Simulation summary

We ran r2SCAN+U+rVV10 on BiFe2O9Si2 (P1) and found that its elastic tensor component C11 is 218 GPa, its elastic tensor component C12 is 74.0 GPa, its elastic tensor component C13 is 19.2 GPa, its elastic tensor component C22 is 215 GPa, its elastic tensor component C23 is 18.3 GPa and its elastic tensor component C33 is 72.2 GPa.